Calculated properties

aqueous conversion of [Sc(C4H4O6)(H2O)4]⁺ (pentagonal bipyramidal, singlet, ligand bound by 1 alcohol OH and 2 carboxyl O, protonated at alcohol O and coordinated alcohol O) to [Sc(C4H4O6)(H2O)5]⁺ (square antiprismatic, singlet, ligand bound by 1 alcohol OH and 2 carboxyl O, protonated at alcohol O and coordinated alcohol O), balanced by liquid water; ligand, in any protonation state: L-tartrate by ωB97M-V/SMD//B3LYP-D4 with 12 explicit outer waters and a learned potential's vibrations (remark: not checked against measurements; unsure by about 10 kJ/mol) => standard Gibbs energy change (ΔG°, 25 °C) 5.0 kJ mol⁻¹
aqueous conversion of [In(C2HO4)(H2O)6]²⁺ (pentagonal bipyramidal, singlet, ligand bound by 1 carboxyl O, protonated at carboxyl O) to [In(C2HO4)(H2O)5]²⁺ (octahedral, singlet, ligand bound by 1 carboxyl O, protonated at carboxyl O), balanced by liquid water; ligand, in any protonation state: oxalate by ωB97M-V/SMD//B3LYP-D4 with no outer waters (remark: not checked against measurements) => standard Gibbs energy change (ΔG°, 25 °C) -17.6 kJ mol⁻¹
conversion of singlet octahedral [ZnF(H₂O)₅]⁺ to singlet trigonal bipyramidal [ZnF(H₂O)₄]⁺ in aqueous solution, balanced with H2O(l) by r2SCAN-D4/SMD//B3LYP-D4 with no outer waters (remark: not checked against measurements) => standard Gibbs energy change (ΔG°, 25 °C) 7.3 kJ mol⁻¹
the aqueous conversion of [CeF4(OH)(H2O)]²⁻ (octahedral, doublet) to [CeF4(OH)(H2O)2]²⁻ (capped octahedral, doublet), balanced by liquid water by ωB97M-V/SMD//B3LYP-D4 with 12 explicit outer waters and a learned potential's vibrations (remark: not checked against measurements; unsure by about 10 kJ/mol) => standard Gibbs energy change (ΔG°, 25 °C) 13.0 kJ mol⁻¹
aqueous conversion of [Cu(CH2N5)(OH)(H2O)3] (square pyramidal, doublet, ligand bound by 1 ring N) to [Cu(CH2N5)(OH)(H2O)2] (square planar, doublet, ligand bound by 1 ring N), balanced by liquid water; ligand, in any protonation state: 5-aminotetrazolate by LC-ωPBE-D3(BJ)/SMD//B3LYP-D4 with no outer waters (remark: not checked against measurements) => standard Gibbs energy change (ΔG°, 25 °C) -2.6 kJ mol⁻¹
aqueous conversion of [Ba(C2O4)(H2O)8] (tricapped trigonal prismatic, singlet, ligand bound by 1 carboxyl O) to [Ba(C2O4)(H2O)6] (dodecahedral, singlet, ligand bound by 2 carboxyl O), balanced by liquid water; ligand, in any protonation state: oxalate by ωB97M-V/SMD//B3LYP-D4 with no outer waters (remark: not checked against measurements) => standard Gibbs energy change (ΔG°, 25 °C) -5.7 kJ mol⁻¹
aqueous conversion of [Ce(C10H12N2O8)(H2O)2]⁻ (distorted dodecahedral, doublet, ligand bound by 2 amine N and 4 carboxyl O) to [Ce(C10H12N2O8)(H2O)]⁻ (pentagonal bipyramidal, doublet, ligand bound by 2 amine N and 4 carboxyl O), balanced by liquid water; ligand, in any protonation state: ethylenediaminetetraacetate by PBE0-D3(BJ)/SMD//B3LYP-D4 with no outer waters (remark: not checked against measurements) => standard Gibbs energy change (ΔG°, 25 °C) -2.2 kJ mol⁻¹
aqueous conversion of [Fe(C2H3N3)2(H2O)4]³⁺ (octahedral, sextet, ligand bound by 2 ring N, protonated at ring N ×2) to [Fe(C2H3N3)(C2H4N3)(OH)(H2O)3]³⁺ (octahedral, sextet, ligand bound by 2 ring N, protonated at ring N ×3), balanced by liquid water; ligand, in any protonation state: 1,2,4-triazole by r2SCAN-D4/SMD//B3LYP-D4 with no outer waters (remark: not checked against measurements) => standard Gibbs energy change (ΔG°, 25 °C) -10.5 kJ mol⁻¹
aqueous conversion of [Fe(OH)3(H2O)3] (distorted octahedral, sextet) to [Fe(OH)3(H2O)] (tetrahedral, sextet), balanced with H2O(l) by ωB97M-V/SMD//B3LYP-D4 with no outer waters (remark: not checked against measurements) => standard Gibbs energy change (ΔG°, 25 °C) -15.1 kJ mol⁻¹
aqueous conversion of [Cu(C6H5O7)(H2O)]²⁻ (roughly tetrahedral, singlet, ligand bound by 1 alcohol OH and 2 carboxyl O, protonated at coordinated alcohol O) to [Cu(C6H5O7)(H2O)]²⁻ (T-shaped, singlet, ligand bound by 1 alcohol OH and 1 carboxyl O, protonated at coordinated alcohol O), ligand, in any protonation state: citrate by LC-ωPBE-D3(BJ)/SMD//B3LYP-D4 with no outer waters (remark: not checked against measurements) => standard Gibbs energy change (ΔG°, 25 °C) 8.2 kJ mol⁻¹
aqueous conversion of [In(C4H3O4)(OH)(H2O)4]⁺ (octahedral, singlet, ligand bound by 1 carboxyl O, protonated at carboxyl O) to [In(C4H3O4)(OH)(H2O)3]⁺ (octahedral, singlet, ligand bound by 2 carboxyl O, protonated at carboxyl O), balanced by liquid water; ligand, in any protonation state: maleate by r2SCAN-D4/SMD//B3LYP-D4 with no outer waters (remark: not checked against measurements) => standard Gibbs energy change (ΔG°, 25 °C) 4.1 kJ mol⁻¹
the aqueous conversion of [Cu(HO2)2(H2O)3] (square pyramidal, doublet, ligand bound by 2 O, protonated at O ×2) to [Cu(HO2)2(H2O)2] (square planar, doublet, ligand bound by 2 O, protonated at O ×2), balanced by liquid water; ligand, in any protonation state: peroxide by LC-ωPBE-D3(BJ)/SMD//B3LYP-D4 with no outer waters (remark: not checked against measurements) => standard Gibbs energy change (ΔG°, 25 °C) -4.0 kJ mol⁻¹
aqueous conversion of [Ru(C6H6O7)(H2O)4]⁺ (octahedral, doublet, ligand bound by 1 alcohol O and 1 carboxyl O, protonated at carboxyl O ×2) to [Ru(C6H6O7)(H2O)3]⁺ (octahedral, doublet, ligand bound by 1 alcohol OH and 2 carboxyl O, protonated at carboxyl O and coordinated alcohol O), balanced by liquid water; ligand, in any protonation state: citrate by PBE0-D3(BJ)/SMD//B3LYP-D4 with no outer waters (remark: not checked against measurements) => standard Gibbs energy change (ΔG°, 25 °C) -5.4 kJ mol⁻¹
the aqueous conversion of [Hf(HO2)(OH)3(H2O)2] (distorted pentagonal bipyramidal, singlet, ligand bound by 1 O and 1 OH, protonated at coordinated O) to [Hf(HO2)(OH)3(H2O)] (octahedral, singlet, ligand bound by 1 O and 1 OH, protonated at coordinated O), balanced by liquid water; ligand, in any protonation state: peroxide by ωB97M-V/SMD//B3LYP-D4 with no outer waters (remark: not checked against measurements) => standard Gibbs energy change (ΔG°, 25 °C) 2.3 kJ mol⁻¹
aqueous conversion of [Ce(HSO4)(H2O)7]²⁺ (square antiprismatic, doublet, ligand bound by 1 sulfuryl O, protonated at sulfuryl O) to [Ce(HSO4)(H2O)8]²⁺ (tricapped trigonal prismatic, doublet, ligand bound by 1 sulfuryl O, protonated at sulfuryl O), balanced by liquid water; ligand, in any protonation state: sulfate by ωB97M-V/SMD//B3LYP-D4 with no outer waters (remark: not checked against measurements) => standard Gibbs energy change (ΔG°, 25 °C) 0.5 kJ mol⁻¹
aqueous conversion of [Fe(C3H4N2)(OH)(H2O)4]⁺ (octahedral, quintet, ligand bound by 1 ring N, protonated at ring N) to [Fe(C3H4N2)(OH)(H2O)3]⁺ (trigonal bipyramidal, quintet, ligand bound by 1 ring N, protonated at ring N), balanced by liquid water; ligand, in any protonation state: imidazole by r2SCAN-D4/SMD//B3LYP-D4 with no outer waters (remark: not checked against measurements) => standard Gibbs energy change (ΔG°, 25 °C) -6.9 kJ mol⁻¹